* clean (100) surface of silicon with p(2×2) ordering of buckled dimers, surface Si atom (bonded to 3 Si, and to Si of the adsorbate; 0.2 Å below the adsorbate-free surface's top heavy atom) beside the adsorbed product of the step SiMe3(NMe2) → SiMe3* + NMe2*, coverage 0.85 per nm²: HSE06 ΔSCF on r²SCAN+rVV10 geometries (remark: its lab check passed, but had no case like this; the product may have lower forms) BE(Si 2p3/2) relative to E_vac of the surface prior to adsorption (single-line experimental calibration) 104.25 eV, ΔBE(Si 2p3/2) vs. the substrate peak -0.04 eV
* amorphous SiO2 with 4.1 OH groups/nm², surface Si atom (bonded to 3 O, and to Si of the adsorbate; 1.5 Å below the adsorbate-free surface's top heavy atom) beside reacted SiF2 (inserted into a surface Si-O bond), coverage 0.69 per nm²: r²SCAN ΔSCF on r²SCAN+rVV10 geometries (remark: its lab check passed, but had no case like this; one small patch, and a learned potential made the glass; the surface is metastable, as it has a lower form; other products may be lower) BE(Si 2p3/2) relative to E_vac of the surface prior to adsorption (single-line experimental calibration) 107.97 eV, ΔBE(Si 2p3/2) vs. the substrate peak -0.89 eV, Si 2p3/2 XPS shift due to initial-state effects, measured from the substrate's own peak -0.73 eV, final-state (screening) contribution to the Si 2p3/2 binding energy shift from the substrate line -0.16 eV